{"formula": "2H-WS2", "sg": "P63/mmc", "case": "H on S's site", "xc": "r²SCAN+rVV10", "Q_Bader(H), q = +1 [e]": -0.44, "Q_Bader(H), q = 0 [e]": -0.43}
{"formula": "bcc W(110) with 7.9 C atoms per nm², deposited at random and annealed", "case": "mean of 2 samples, 114 Å² surface cell", "xc": "r²SCAN", "d_W-C (mean, added atom–substrate bonds) [Å]": 2.15}